Computed values

According to PBE0-D3(BJ), gaseous [In(NMe2)3]2 has a smallest In-N interatomic distance, central atom to ligand of 2.045 Å, a longest In–N distance from central atom to ligand of 2.219 Å, an IAO net atomic charge on the central indium atom of 1.04 e, a QTAIM charge on the central In of 1.66 e and a d(M···M), M = central atom of 3.226 Å. At the PBE0-D3(BJ) level, gaseous In(NiPr2)3 shows a smallest In-N interatomic distance, central atom to ligand of 2.047 Å, a longest In–N distance from central atom to ligand of 2.063 Å, an IAO net atomic charge on the central indium atom of 0.97 e and a QTAIM charge on the central In of 1.64 e.